Calculated properties

PBEsol on rescaled r2SCAN geometries run on VSi2 [No. 180], free-standing 0.82 nm diameter [0001] nanowire, one 27-atom V9Si18 unit per period, alternative magnetic configuration with atomic moments totaling 0.01 μB, the largest 0.58 μB (remark: not checked against measurements; another spin state competes) finished: area-normalized axial ballistic conductance of the wire at room temperature = 0.203 ×10¹⁵ S/m²